Ir5 Sn7 in I4mm, uniaxial strain ∥ [001]: +1.5% by GGA-PBE => lattice constant a 8.633 Å, lattice constant c 6.654 Å, density 12.00 g/cm³, mean distance to the nearest neighbour 2.677 Å, shortest distance from Sn to its first shell of neighbours 2.629 Å, longest distance from Sn to its first shell of neighbours 3.327 Å
orthorhombic tridymite (SiO₂) in C222₁, +2.4% axial strain along [100] at fixed cross-section by GGA-PBE => static dielectric constant 3.9; vs expt.: unstrained SiO2 (amorphous): static permittivity 3.9 (298 K)
B1 C2 V1 in P3m1 by TPSS (remark: doubtful: it includes the strain energy of another functional's geometry) => formation energy 0.39 eV/atom
S2 Zr1, two-dimensional structure, +1.5% uniaxial strain along the shortest lattice vector by GGA-PBE (remark: without LO-TO splitting) => highest zone-center phonon frequency 329 cm-1
Ge1 O6 Si2 in C2 by GGA-PBEsol => shortest distance from O to its first shell of neighbours 1.621 Å, longest distance from O to its first shell of neighbours 1.744 Å
ordered GaP₀.₅As₀.₅ in P-4m2, in the In₂PAs lattice by GGA-PBE (remark: without LO-TO splitting) => highest zone-center phonon frequency 246 cm-1
Ga1 O4 P1 in I-4, uniaxial strain ∥ [110]: +2.4% by r²SCAN => mean electron effective mass 0.55 m_e
Sn3SeTe2 in P-3m1, at 2 GPa by PET-OMAD-S (machine-learned potential) (remark: without LO-TO splitting) => highest zone-center phonon frequency 143 cm-1
cubic Laves phase LuAl₂ in Fd-3m by SevenNet-l3i5 (machine-learned potential) => volume 19.4 Å³/atom
ordered Hf₀.₅Zr₀.₅O₂ in P-4m2, biaxially strained by +3.6% in the (001) plane, cell otherwise fixed by MACE-MPA-0+D3(BJ) (machine-learned potential) => energy relative to the unstrained cell 50.04 meV/atom, mean in-plane stress, positive in tension 18.37 GPa
Ga3AlN4 in P3m1, -2.25% uniaxial strain along [0001] by GW (G0W0@PBE) => calculated band gap 3.43 eV; vs expt.: Al0.25Ga0.75N (alloy, amorphous): optical gap 4.1 eV (film, from transmission cutoff near 300 nm, UV-visible transmission)
Mg2CdZnSe4 in Pm, -1% uniaxial strain along [100] by PBE0@PBE => calculated smallest direct gap 3.169 eV
Bi2 In3 N6 Sc1 in C2 by r²SCAN => volume 13.9 Å³/atom
Al2 Mg1 Nb1 O6 in R32 by DFT-LDA => formation energy -2.97 eV/atom
O6 Pb2 Sc1 Ta1 in P4/mmm by MACE-MPA-0 (machine-learned potential) => lowest optical phonon at the zone centre (negative if imaginary) -142.1 cm⁻¹
Cs2Zn3N2Te in P6/mmm by MACE-MPA-0+D3(BJ) (machine-learned potential) (remark: without LO-TO splitting) => highest zone-center phonon frequency 685 cm-1